YRhCd4 (space group F-43m) by SOGGA => νH 0.284, polycrystalline P-wave velocity 4.326 km/s, polycrystalline shear wave velocity 2.374 km/s, ΘD (elastic) 292.6 K
cubic MnTiF6 (manganese titanium fluoride) (space group Fm-3m) by DFT (PBEsol) => νH 0.337, polycrystalline P-wave velocity 6.414 km/s, polycrystalline shear wave velocity 3.184 km/s, ΘD (elastic) 427.4 K
cubic In6Al2PtO8 (indium aluminum platinum oxide) (space group Fm-3m) by SevenNet-l3i5 (machine-learned potential) => νH 0.373, polycrystalline P-wave velocity 5.025 km/s, polycrystalline shear wave velocity 2.258 km/s, ΘD (elastic) 306.6 K
cubic Nb-Mn-Ir-Al compound NbMnIrAl (space group F-43m) by DFT (PBEsol) => νH 0.295, polycrystalline P-wave velocity 6.035 km/s, polycrystalline shear wave velocity 3.254 km/s, ΘD (elastic) 449.9 K
face-centered cubic Ac by DFT (PBEsol) => νH 0.237, polycrystalline P-wave velocity 2.299 km/s, polycrystalline shear wave velocity 1.350 km/s, ΘD (elastic) 128.0 K
cubic Be2C (beryllium carbide) (space group Fm-3m) by SG4 => νH 0.084, polycrystalline P-wave velocity 14.51 km/s, polycrystalline shear wave velocity 9.780 km/s, ΘD (elastic) 1690 K [experiment: Poisson's ratio = 0.1 (ceramic, 298 K, hot pressed, 92% dense, 90-96% pure)]
cubic Co2Al3Si (cobalt aluminum silicide) (space group Fd-3m) by HSE06 hybrid DFT => νH 0.234
cubic Y-U-Bi compound Y3UBi4 (space group Pm-3m) by r2SCAN meta-GGA => νH 0.246, polycrystalline P-wave velocity 3.454 km/s, polycrystalline shear wave velocity 2.004 km/s, ΘD (elastic) 207.9 K
orthorhombic Mn-Fe-Co-Ni compound MnFe3Co2Ni4 (space group Pmm2) by DFT (PBEsol) (remark: doubtful) => νH 0.268, polycrystalline P-wave velocity 6.319 km/s, polycrystalline shear wave velocity 3.559 km/s, ΘD (elastic) 537.0 K
WMnFeAl (space group F-43m) by r2SCAN meta-GGA => νH 0.242, polycrystalline P-wave velocity 6.684 km/s, polycrystalline shear wave velocity 3.898 km/s, ΘD (elastic) 557.6 K
cubic Ir-In compound IrIn2 (space group Fm-3m) by r2SCAN meta-GGA => νH 0.363, polycrystalline P-wave velocity 3.918 km/s, polycrystalline shear wave velocity 1.815 km/s, ΘD (elastic) 219.3 K
cubic KAg3ZrS4 (potassium silver zirconium sulfide) (space group P-43m) by MACE-MPA-0+D3(BJ) (machine-learned potential) => νH 0.439, polycrystalline P-wave velocity 3.305 km/s, polycrystalline shear wave velocity 1.094 km/s, ΘD (elastic) 124.2 K
cubic Fr2ScAgCl6 (francium scandium silver chloride) (space group Fm-3m) by r2SCAN meta-GGA => νH 0.332, polycrystalline P-wave velocity 3.142 km/s, polycrystalline shear wave velocity 1.575 km/s, ΘD (elastic) 170.9 K
Zn6GeO8 (space group Fm-3m) by rigid-ion Morse (force field) => νH 0.257, polycrystalline P-wave velocity 6.537 km/s, polycrystalline shear wave velocity 3.739 km/s, ΘD (elastic) 580.0 K
cubic Sr3InO (strontium indium oxide) (space group Pm-3m) by DFT (PBEsol) => νH 0.291, polycrystalline P-wave velocity 3.830 km/s, polycrystalline shear wave velocity 2.078 km/s, ΘD (elastic) 229.2 K
cubic CsRbNb2N4 (cesium rubidium niobium nitride) (space group F-43m) by BEEF-vdW => νH 0.356, polycrystalline P-wave velocity 5.595 km/s, polycrystalline shear wave velocity 2.647 km/s, ΘD (elastic) 315.3 K
cubic Sc-Zr-Co-Zn compound ScZrCoZn (space group F-43m) by DFT (PBEsol) => νH 0.362
tetragonal Pt-Co-Cu compound PtCoCu2 (space group I-4m2) by DFT (PBEsol) => νH 0.345, polycrystalline P-wave velocity 4.845 km/s, polycrystalline shear wave velocity 2.357 km/s, ΘD (elastic) 342.8 K
cubic B4AsP3 (space group P-43m) by DFT (PBEsol) => νH 0.142, empirical Vickers hardness estimate 23.12 GPa, polycrystalline P-wave velocity 10.05 km/s, polycrystalline shear wave velocity 6.488 km/s, ΘD (elastic) 924.8 K
B2 YRh (space group Pm-3m) by DFT (PBEsol) => νH 0.376, polycrystalline P-wave velocity 4.487 km/s, polycrystalline shear wave velocity 1.998 km/s, ΘD (elastic) 250.0 K
RhAg7 (space group Fm-3m) by DFT (PBEsol) => νH 0.375
tetragonal Ni-Pd-Fe compound NiPd5Fe2 (space group I4/mmm) by DFT (PBEsol) => νH 0.314, polycrystalline P-wave velocity 5.421 km/s, polycrystalline shear wave velocity 2.823 km/s, ΘD (elastic) 394.8 K
In3S4 (space group Fd-3m) by r2SCAN meta-GGA => νH 0.420, polycrystalline P-wave velocity 4.080 km/s, polycrystalline shear wave velocity 1.512 km/s, ΘD (elastic) 176.9 K
cubic Pd7Te (palladium telluride) (space group Fm-3m) by HSE06 hybrid DFT => νH 0.433